DFT results

With r²SCAN+D3(BJ)-ATM+SOC, we obtain for neutral V_N in ZrNb5N6 in R32, no. 155 (48-atom cell) an electronic density of states near the Fermi level (within about 0.4 eV) of 0.301 states/eV per atom.

Calculations on a neutral Co vacancy in CoHfF6 in R-3 (32-atom cell) with PBEsol (remark: doubtful) yield a calculated largest Eg near the Fermi energy of 0.983 eV and a calculated E_gap (HOMO-LUMO) of 0.000 eV.

With PBEsol, we obtain for Nb5S4 in I4/m, no. 87 (remark: without LO-TO splitting) a highest-frequency Γ mode without LO–TO splitting of 369 cm⁻¹.

Calculations on Al_Sc (site 3 of 4) in YSc7N8 in Pmmm, no. 47 (1 in 14) with r2SCAN yield an a-axis length of 3.200 Å, a lattice parameter b of 4.539 Å, a cell length c of 12.84 Å, a mean dopant-site bond length (CN = 6) of 2.226 Å and a change in average atomic volume of -1.306 %.

Calculations on BeCdSn2As4 in I-42m, no. 121 with PBE0 yield a calculated largest Eg near the Fermi energy of 1.371 eV and a calculated E_gap (HOMO-LUMO) of 1.371 eV.

Calculations on CoAg2Cu3 in P-3m1, no. 164 with WC yield an electronic density of states near the Fermi level (within about 0.2 eV) of 0.548 states/eV per atom, a spin polarisation near the Fermi level of -43.58 % and a maximum spin magnetic moment on a single atom of 1.673 μB.

With BLYP, we obtain for vanadium on the bismuth site in Ba2BiTaO6 in C2/m, no. 12 (1 in 4) a calculated E_gap (HOMO-LUMO) of 0.189 eV.

Calculations on the (100) surface of SrAgZnSi2 in I-4m2 (8.5 Å film) with HSE06 yield an electronic density of states near the Fermi level (within about 0.2 eV) of 0.290 states/eV per atom.

With HSE06, we obtain for LaAg2Zn2 in I4/mmm, no. 139 (remark: doubtful: it includes the strain energy of another functional's geometry) a formation energy from the elements of -0.2 eV atom⁻¹.

Calculations on neutral V_Ge in Ta2Ge in I4/mcm, no. 140 (24-atom cell, Ta-rich) with OFR2 (remark: doubtful: it includes the strain energy of another functional's geometry) yield a formation energy of 1.3 eV.

With PBEsol+SOC, we obtain for Si_N (6-fold site) in Mg3BN3 in P4/mmm, no. 123 (1 in 24) (remark: doubtful: the moment doesn't fit the electron count, so bands are partly filled on this k-mesh) a cell spin magnetic moment of 1.223 μB, a maximum spin magnetic moment on a single atom of 0.222 μB and a largest orbital moment magnitude on any atom of 0.006 μB.

With r2SCAN, we obtain for neutral B_i in Hf2Nb2CN3 in P2/m, no. 10 (32-atom cell) a maximum atomic displacement in the host lattice of 1.458 Å.

With HSE06, we obtain for the (100) surface of Ni4Al in Imma (7.6 Å film) a net spin moment of 0.5 μB/atom.

Calculations on NaAuO2 in Cmcm, no. 63 with LDA yield a calculated VBM–CBM gap of 1.0 eV.

With LAK, we obtain for CaFeIrP2 in I-4m2, no. 119 an electronic density of states near the Fermi level (within about 0.4 eV) of 0.311 states/eV per atom.

Calculations on YCuS2 in Pnma, no. 62 with HSE06 yield a formation energy from the elements of -1.6 eV atom⁻¹.

With MACE-MPA-0 (machine-learned potential), we obtain for P substituting for S (next to 1 Ag and 3 In) in AgInS2 in Pmn21 (1 in 16) an energy of substitution of 0.5 eV.

Calculations on Ni substituting for Pt in PtN2O2 in R-3m (1 in 7) with DD-RSH-CAM (remark: doubtful) yield a calculated largest Eg near the Fermi energy of 3.390 eV.

Calculations on the (11-20) surface of TlCdCrCl6 in P312 (13.0 Å film) with PBEsol yield a net spin moment of 0.3 μB/atom.

Calculations on the (11-20) surface of MnFePdNi in P3m1 (7.7 Å film) with SevenNet-0 (machine-learned potential) yield a surface energy γ of 1.5 J/m2.

With HSEsol, we obtain for the (001) facet of ScCuSSe in C2/m, no. 12 (11.7 Å film) a CBM depth below vacuum of 3.5 eV.

With PBEsol, we obtain for a neutral Ga vacancy in MnPd2Ga in P4/mmm (32-atom cell) an electronic density of states near the Fermi level (within about 0.4 eV) of 0.435 states/eV per atom, a spin polarisation near the Fermi level of -50.19 %, a cell spin magnetic moment of 35.06 μB and a maximum spin magnetic moment on a single atom of 3.976 μB.

With r2SCAN, we obtain for TaNbCo2 in P21/m a formation energy from the elements of -0.1 eV atom⁻¹.

Calculations on the (11-20) facet of Mg2InN in R-3m, no. 166 (9.6 Å film) with TM yield a calculated VBM–CBM gap of 0.0 eV.

Calculations on a 2D form of Bi2STeI2 with MGGAC (remark: doubtful) yield a CBM depth below vacuum of 4.6 eV.

Calculations on the (001) facet of HfTa4C5 in I4/m, no. 87 (8.9 Å film) with PBEsol yield a surface energy γ of 1.8 J/m2.

Calculations on In_W (6-fold site) in W5Si3 in C2/c, no. 15 (1 in 20) with r²SCAN+SOC yield an electronic density of states near the Fermi level (within about 0.4 eV) of 0.549 states/eV per atom.

Calculations on the (11-20) facet of CdZn2S3 in R3m, no. 160 (7.8 Å film) with r2SCAN yield a CBM depth below vacuum of 3.7 eV.

With HISS, we obtain for the (001) facet of In2AlSb3 in Pmmn, no. 59 (10.5 Å film) a calculated VBM–CBM gap of 0.0 eV.

With vdW-DF2, we obtain for SrNi2Ge2 in I4/mmm, no. 139 (remark: doubtful: it includes the strain energy of another functional's geometry) a formation energy from the elements of -0.4 eV atom⁻¹.

Calculations on neutral V_Pt (10-fold site) in Pt5SnSb in P4/mmm, no. 123 (28-atom cell) with rev-vdW-DF2 yield an electronic density of states near the Fermi level (within about 0.4 eV) of 0.404 states/eV per atom.

Calculations on GaAl3P2Sb2 in Cm, no. 8 with TM yield a harmonic average of the effective mass of holes over crystal directions of 0.230 m0.